First-principles data

Formula	Space group	Functional	Remark	ΔE_mix vs. Cm GaIn3N4 and Cm GaSc3N4 [meV per atom]
gallium scandium indium nitride Ga2Sc5InN8	P1	PET-MAD-S 1.6+D3(BJ) (machine-learned potential)	doubtful: the cell and its end members may not have kept one structure	30.14